* Ni7 Pt4 (P-1, no. 2): r2SCAN meta-GGA states at the Fermi level per eV per atom of its element (Ni 3d) 1.01, states at the Fermi level per eV per atom of its element (Pt 5d) 0.54